Calculated properties

4H-silicon carbide, B–F complex (B_C–F_C), 4H, q = +2, sites: C (4 Si at 1.89 Å) and C (4 Si at 1.88–1.90 Å) by DFT-r2SCAN (remark: such values missed their lab check; the frozen core may make Si's shifts 10 to 20% too large) => initial-state Si 2p core-level shift ΔEB with respect to the perfect crystal for the atom at 1.4 Å from the defect centre 0.80 eV, initial-state ΔEB(Si 2p) w.r.t. perfect crystal (avg. of 2 atoms at r = 2.6 Å from defect center, lower-valued of 2 site types at this r) 0.07 eV, mean Si 2p BE shift vs. defect-free bulk in the initial-state approximation (2 atoms 2.6 Å from the defect centre, higher-valued of 2 groups at this distance) 1.75 eV, initial-state Si 2p core-level shift ΔEB with respect to the perfect crystal for the atom at 3.3 Å from the defect centre 1.76 eV, initial-state Si 2p core-level shift ΔEB with respect to the perfect crystal for the atom at 3.4 Å from the defect centre 0.22 eV